Computed values

| Compound | Space group | Theory | Result |
|---|---|---|---|
| ScSbSe2 | P21/m, no. 11 | PET-MAD, harmonic, on a structure that the potential relaxed and DFT didn't | lowest optical phonon at Γ (negative if imaginary) by a learned potential 28 cm⁻¹; highest phonon at Γ without the LO shift by a learned potential 287 cm⁻¹; lowest phonon among the waves that double the cell (negative if imaginary) by a learned potential 17 cm⁻¹; most imaginary phonon (negative, or 0 if there is none) by a learned potential 0 cm⁻¹; top of the phonon spectrum by a learned potential 287 cm⁻¹; mean phonon frequency by a learned potential 143 cm⁻¹ |
| TlSbSeS | P21/c, no. 14 | a learned potential, harmonic, on a structure that the potential relaxed and DFT didn't | lowest optical phonon at Γ (negative if imaginary) by a learned potential -3 cm⁻¹; highest phonon at Γ without the LO shift by a learned potential 365 cm⁻¹; lowest phonon among the waves that double the cell (negative if imaginary) by a learned potential -6 cm⁻¹; top of the phonon spectrum by a learned potential 377 cm⁻¹ |
| ScSnSbS5 | P21/m | PET-MAD, harmonic, on a structure that the potential relaxed and DFT didn't | lowest optical phonon at Γ (negative if imaginary) by a learned potential 35 cm⁻¹; highest phonon at Γ without the LO shift by a learned potential 345 cm⁻¹; lowest phonon among the waves that double the cell (negative if imaginary) by a learned potential 12 cm⁻¹; most imaginary phonon (negative, or 0 if there is none) by a learned potential 0 cm⁻¹; top of the phonon spectrum by a learned potential 345 cm⁻¹; mean phonon frequency by a learned potential 192 cm⁻¹ |
| PdAs2S4 | P21/c | PET-MAD, harmonic, on a structure that the potential relaxed and DFT didn't | lowest optical phonon at Γ (negative if imaginary) by a learned potential 48 cm⁻¹; highest phonon at Γ without the LO shift by a learned potential 377 cm⁻¹; lowest phonon among the waves that double the cell (negative if imaginary) by a learned potential 15 cm⁻¹; most imaginary phonon (negative, or 0 if there is none) by a learned potential 0 cm⁻¹; top of the phonon spectrum by a learned potential 377 cm⁻¹; mean phonon frequency by a learned potential 210 cm⁻¹ |
| Zr2SiN4 | P63/mmc, no. 194 | PET-MAD, harmonic, on a structure that the potential relaxed and DFT didn't | lowest optical phonon at Γ (negative if imaginary) by a learned potential 79 cm⁻¹; highest phonon at Γ without the LO shift by a learned potential 871 cm⁻¹; lowest phonon among the waves that double the cell (negative if imaginary) by a learned potential 50 cm⁻¹; top of the phonon spectrum by a learned potential 871 cm⁻¹ |
| lanthanum gallium phosphide La3GaP4 | P21/m, no. 11 | PET-MAD, harmonic, on a structure that the potential relaxed and DFT didn't | lowest optical phonon at Γ (negative if imaginary) by a learned potential 15 cm⁻¹; highest phonon at Γ without the LO shift by a learned potential 361 cm⁻¹; lowest phonon among the waves that double the cell (negative if imaginary) by a learned potential 8 cm⁻¹; most imaginary phonon (negative, or 0 if there is none) by a learned potential 0 cm⁻¹; top of the phonon spectrum by a learned potential 362 cm⁻¹; mean phonon frequency by a learned potential 170 cm⁻¹ |
| barium tin oxide BaSn2O5 | Cmmm, no. 65 | PET-MAD, harmonic, on a structure that the potential relaxed and DFT didn't | lowest optical phonon at Γ (negative if imaginary) by a learned potential 111 cm⁻¹; highest phonon at Γ without the LO shift by a learned potential 697 cm⁻¹; lowest phonon among the waves that double the cell (negative if imaginary) by a learned potential 40 cm⁻¹; most imaginary phonon (negative, or 0 if there is none) by a learned potential 0 cm⁻¹; top of the phonon spectrum by a learned potential 783 cm⁻¹; mean phonon frequency by a learned potential 321 cm⁻¹ |
| barium calcium germanide Ba4CaGe | P4/nmm, no. 129 | PET-MAD, harmonic, on a structure that the potential relaxed and DFT didn't | lowest optical phonon at Γ (negative if imaginary) by a learned potential 23 cm⁻¹; highest phonon at Γ without the LO shift by a learned potential 212 cm⁻¹; lowest phonon among the waves that double the cell (negative if imaginary) by a learned potential 11 cm⁻¹; most imaginary phonon (negative, or 0 if there is none) by a learned potential 0 cm⁻¹; top of the phonon spectrum by a learned potential 221 cm⁻¹; mean phonon frequency by a learned potential 83 cm⁻¹ |